First-principles data

crystal; symmetry; theory; result
MnFe6Ge; P-6m2; DFT (r2SCAN); "lattice constant a 5.245 Å; lattice constant c 4.267 Å; density 7.558 g/cm³; mean distance to the nearest neighbour 2.518 Å; shortest distance from Mn to its first shell of neighbours 2.624 Å; longest distance from Mn to its first shell of neighbours 2.663 Å"
ordered MnCo₂Si₀.₅Ge₀.₅; P4/mmm; DFT (r2SCAN); "lattice constant a 3.982 Å; lattice constant c 5.645 Å; density 8.281 g/cm³; mean distance to the nearest neighbour 2.431 Å; shortest distance from Co to its first shell of neighbours 2.421 Å; longest distance from Co to its first shell of neighbours 2.891 Å"